CsReO4 in I41/a, no spin; DFT-PBE; E_f -1.96 eV atom⁻¹ [experimental value: CsReO4 (Pnma): formation enthalpy -1076 kJ/mol (298 K)]
BaCuScTe3 in Cmcm, No. 63; DFT-HSE06; E_f -1.38 eV atom⁻¹